Calculated properties

r2SCAN meta-GGA gives the (101̄1) rhombohedral Mo₂Nb₃Ta₂ surface (space group R3̄m, #166) a γ_surf of 2.83 J m⁻².

r2SCAN meta-GGA gives the (011̄5) N-phase sodium niobate surface a γ_surf of 1.03 J m⁻².

r2SCAN+rVV10 gives a (110)-oriented surface of orthorhombic SiSe₂ (silicon diselenide) (space group Ibam, #72) a γ_surf of 0.12 J m⁻².

r2SCAN meta-GGA predicts that the (2-1-11) surface of Zr2O (space group P-31m) has a γ_surf of 1.84 J m⁻².

r2SCAN meta-GGA gives the (111̄) monoclinic N₁₂RhTa₁₁ surface (space group C2, #5) a γ_surf of 2.27 J m⁻².

r2SCAN meta-GGA predicts that the (320) wurtzite-derived beta-copper gallium oxide surface has a γ_surf of 0.94 J m⁻².

r2SCAN meta-GGA predicts that the (210) surface of Sr3PbO4 (space group Pm-3m) has a γ_surf of 0.76 J m⁻².

r2SCAN meta-GGA gives the (10-12) surface of Ta3MnFe8 (space group P3m1) a γ_surf of 2.89 J m⁻².